W3S5Se (space group No. 156); rVV10; volume 19.0 Å³ per atom
MoPt2Au2 (space group No. 164), +1% uniaxial strain along [1-100]; EAM (force field); volume 16.0 Å³ per atom
ordered Sn0.375Ge0.625 (space group No. 115); hybrid DFT (HSE06); volume 27.3 Å³ per atom
Nb2MoZn (space group No. 123), -1.5% uniaxial strain along [110]; PET-OMat-S (machine-learned potential); volume 16.6 Å³ per atom
InAg4Sn (space group C2/m); DFT (r2SCAN); volume 19.5 Å³ per atom
YNbP2 (space group No. 166); DFT (LDA); volume 17.9 Å³ per atom
Na2NiZnO4 (space group No. 10), +1.2% uniaxial strain along [100]; hybrid DFT (HSE06); volume 10.1 Å³ per atom
Ni2Zn2Ge (space group No. 164); hybrid DFT (HSE06); volume 13.6 Å³ per atom
MgScAlO4 (space group No. 74); r²SCAN+D3(BJ); volume 10.6 Å³ per atom
CdZn3STe3 (space group No. 160); Stillinger-Weber (force field); volume 27.4 Å³ per atom
HfNCl (hafnium chloronitride) (space group No. 166); r²SCAN+rVV10+SOC (remark: doubtful: it relaxed to a cell whose proportions differ from the given one's by over 8%); volume 16.9 Å³ per atom
AgAlSiS4 (space group No. 82); DFT (LDA); volume 20.5 Å³ per atom